{"formula": "Ta2V3Mn", "sg": "R-3m, no. 166", "xc": "PBEsol", "shear modulus μ [GPa]": 98, "Young modulus [GPa]": 257}
{"formula": "10H-SiC", "sg": "P3m1, no. 156", "xc": "HSE06", "magnetic moment [μ_B/atom]": 0.00}
{"formula": "TaMo", "sg": "Pm-3m, no. 221", "xc": "r2SCAN+rVV10", "bulk modulus B0 [GPa]": 247}
{"formula": "RbUCl6", "sg": "R-3", "xc": "r2SCAN+rVV10", "V/N [Å³ per atom]": 29.1}
{"formula": "V6C5", "sg": "P3112", "case": "(2-1-13) surface", "xc": "r²SCAN", "surface energy [J m⁻²]": 2.37}
{"formula": "MgCd4Se5", "sg": "I-4, no. 82", "xc": "DD-r2SCANH with spin-orbit coupling", "excess of the smallest direct bandgap over the fundamental bandgap at the DD-r2SCANH level [eV]": 0.00}
{"formula": "TmPtGa5", "sg": "P4/mmm, no. 123", "xc": "r²SCAN", "bulk modulus B0 [GPa]": 97}
{"formula": "HfSnO4", "sg": "Cmmm, no. 65", "xc": "r2SCAN+rVV10", "static dielectric constant used in the polaron calculation": 16.2, "⟨ħω_LO⟩ [meV]": 76}